SevenNet-l3i5 (machine-learned potential) gives TlGaPAs (11-20) in R3m, rhombohedral (8.3 Å thick film) a γ_surf of 0.41 J m⁻².
PBE predicts that NiCu₆ (100) in C2/m, monoclinic (12.6 Å thick film) has a γ_surf of 1.52 J m⁻².
Measurements on Fe (Im-3m) find a mean surface energy of 1.95 J/m² (in ultra high vacuum or helium). EAM (force field) gives bcc Fe (111) in Im-3m, cubic (5.6 Å thick film) a γ_surf of 2.00 J m⁻².
PBE gives YCd₂ (11-20) in P6/mmm, hexagonal (9.9 Å thick film) a γ_surf of 1.00 J m⁻².
MACE-MPA-0 (machine-learned potential) gives ScNbB₂ (100) in Pmn2₁, orthorhombic (4.7 Å thick film) a γ_surf of 2.35 J m⁻².
PET-MAD-S 1.6 (machine-learned potential) gives GeP₃ (10-11) in R-3m, rhombohedral (10.3 Å thick film) a γ_surf of 0.47 J m⁻².
LDA predicts that the (10-10) surface of VN in P63/mmc (9.5 Å film) (remark: doubtful: it includes the strain energy of another functional's geometry) has a γ_surf of 2.54 J m⁻².
When Ti (P63/mmc) is measured, the mean surface energy is 1.7 J/m². MACE-MPA-0 (machine-learned potential) gives omega-Ti (0001) (13.0 Å thick film) a γ_surf of 2.39 J m⁻².
Measurements on SiO2 (amorphous) find a mean surface energy of 0.27 J/m² (surface enthalpy). WC predicts that the (001) surface of alpha-cristobalite SiO2 in P41212 (5.3 Å film) (remark: doubtful: it includes the strain energy of another functional's geometry) has a γ_surf of 2.02 J m⁻².
MACE-MPA-0 (machine-learned potential) predicts that CsCl-type ScRu (110) (6.8 Å thick film) has a γ_surf of 1.88 J m⁻².
PET-OMat-S (machine-learned potential) gives MgCdTe₂ (11-20) in P3m1, trigonal (9.2 Å thick film) a γ_surf of 0.21 J m⁻².
MACE-MPA-0 (machine-learned potential) gives the (110) surface of Sc2AlN3 in I4/mmm (11.0 Å film) a γ_surf of 0.99 J m⁻².
PBE predicts that NaLiAl₂S₄ (11-20) in P3m1, trigonal (7.7 Å thick film) has a γ_surf of 0.07 J m⁻².
PBEsol predicts that the (010) surface of Fe5CoNi2 in Cmm2 (7.7 Å film) has a γ_surf of 2.67 J m⁻².
PBE predicts that In₂AlP₂As (11-20) in P3m1, trigonal (10.4 Å thick film) has a γ_surf of 0.61 J m⁻².
RPBE gives PtNiGe₂ (010) in Pmn2₁, orthorhombic (16.7 Å thick film) (remark: doubtful: it includes the strain energy of another functional's geometry) a γ_surf of 1.40 J m⁻².
SevenNet-l3i5+D3(BJ) (machine-learned potential) predicts that HfZrO₄ (100) in P2₁, monoclinic (10.1 Å thick film) has a γ_surf of 1.86 J m⁻².
PBE gives rock-salt ScSe (001) in Fm-3m, cubic (10.9 Å thick film) a γ_surf of 0.29 J m⁻².
MACE-MPA-0 (machine-learned potential) gives TaN (10-10) in P6₃/mmc, hexagonal (7.7 Å thick film) a γ_surf of 1.87 J m⁻².
SCAN predicts that TiGaSb (100) in Fdd2, orthorhombic (6.6 Å thick film) (remark: doubtful: it includes the strain energy of another functional's geometry) has a γ_surf of 1.36 J m⁻².
PET-MAD-S 1.6 (machine-learned potential) predicts that BeSnAs₂ (11-20) in R3m, rhombohedral (3.9 Å thick film) has a γ_surf of 0.60 J m⁻².
MACE-MPA-0 (machine-learned potential) gives the (100) surface of T′-La2CuO4 in I4/mmm (4.0 Å film) a γ_surf of 0.87 J m⁻².
PBEsol gives LuNbO₄ (110) in I4₁/amd, tetragonal (5.0 Å thick film) a γ_surf of 0.84 J m⁻².
PBEsol gives the (010) surface of FeGeSi in Ima2 (8.5 Å film) a γ_surf of 1.94 J m⁻².
PBEsol predicts that Pb₂SSe (10-10) in R-3m, rhombohedral (6.1 Å thick film) has a γ_surf of 0.47 J m⁻².
SevenNet-0 (machine-learned potential) predicts that MgZnO₂ (001) in I4₁/amd, tetragonal (6.5 Å thick film) has a γ_surf of 0.71 J m⁻².
As measured, Al2O3 (phase not stated) has a mean surface energy of 0.905 J/m² (face). PBEsol predicts that theta-Al₂O₃ (110) (8.6 Å thick film) (remark: doubtful: it includes the strain energy of another functional's geometry) has a γ_surf of 2.24 J m⁻².
r2SCAN+rVV10 predicts that PdSi (001) in Pmmn, orthorhombic (5.0 Å thick film) (remark: doubtful: it includes the strain energy of another functional's geometry) has a γ_surf of 1.39 J m⁻².
PBE+D3(BJ) gives Cd₅S₃Se₂ (11-20) in R3m, rhombohedral (8.5 Å thick film) (remark: doubtful: it includes the strain energy of another functional's geometry) a γ_surf of 0.54 J m⁻².
PET-MAD-S 1.6 (machine-learned potential) gives Ti₄NbN₅ (100) in I4/m, tetragonal (6.8 Å thick film) a γ_surf of 1.84 J m⁻².
PBE predicts that ZnBi₂O₆ (001) in P4₂/mnm, tetragonal (5.0 Å thick film) has a γ_surf of 1.44 J m⁻².
EAM (force field) predicts that PtCu₅ (010) in C2/m, monoclinic (11.8 Å thick film) has a γ_surf of 1.94 J m⁻².